First-principles data

Q: What does r²SCAN give for AgCu3O4 [P42/m, #84]?
A: The E(VB) − E(VB−1) in the spin channel of the valence-band maximum is 0.02 eV.

Task: estimate the r²SCAN result for Gd3O4Cl [Cmcm].
Answer: E(VB) − E(VB−1) in the spin channel of the valence-band maximum 0.00 eV

Q: What does r2SCAN+U give for Tl3ZnMn2F9 [P-3m1, #164]?
A: The E(VB) − E(VB−1) in the spin channel of the valence-band maximum is 0.00 eV.

Task: estimate the r2SCAN+U+rVV10 result for Tl3MnBr6 [P-1, #2].
Answer: E(VB) − E(VB−1) in the spin channel of the valence-band maximum 0.05 eV

Q: What does r²SCAN give for Li4RuTcO6 [C2, #5]?
A: The E(VB) − E(VB−1) in the spin channel of the valence-band maximum is 0.20 eV.

Task: estimate the r2SCAN+U result for Ba3CoPu2O9 [P-3m1].
Answer: E(VB) − E(VB−1) in the spin channel of the valence-band maximum 0.00 eV

Task: estimate the r²SCAN result for Sr2FeScAsO3 [P4/nmm, #129].
Answer: E(VB) − E(VB−1) in the spin channel of the valence-band maximum 0.58 eV

Q: What does r2SCAN+rVV10 give for OsBr4 [Pbca, #61]?
A: The E(VB) − E(VB−1) in the spin channel of the valence-band maximum is 0.00 eV.

Task: estimate the r²SCAN result for K3LiPu2O9 [P-3m1, #164].
Answer: E(VB) − E(VB−1) in the spin channel of the valence-band maximum 0.00 eV

Q: What does r2SCAN+U give for Al2MoF9 [P-3m1]?
A: The E(VB) − E(VB−1) in the spin channel of the valence-band maximum is 0.06 eV.

Task: estimate the r2SCAN+rVV10 result for K2VSe3 [P-1, #2].
Answer: E(VB) − E(VB−1) in the spin channel of the valence-band maximum 0.00 eV

Q: What does r2SCAN+U give for Ni2Mo3O8 [P63mc, #186]?
A: The E(VB) − E(VB−1) in the spin channel of the valence-band maximum is 0.00 eV.

Task: estimate the r2SCAN+U result for CsFe2P5O16 [Pc, #7].
Answer: E(VB) − E(VB−1) in the spin channel of the valence-band maximum 0.02 eV

Task: estimate the r2SCAN+U result for RaGd2CoO5 [Immm, #71].
Answer: E(VB) − E(VB−1) in the spin channel of the valence-band maximum 0.17 eV

Task: estimate the r2SCAN+U+rVV10 result for (NH4)2FeCl5·H2O [Pnma, #62].
Answer: E(VB) − E(VB−1) in the spin channel of the valence-band maximum 0.00 eV

Q: What does r2SCAN+U give for LaCr2CmO6 [Pmc21, #26]?
A: The E(VB) − E(VB−1) in the spin channel of the valence-band maximum is 0.00 eV.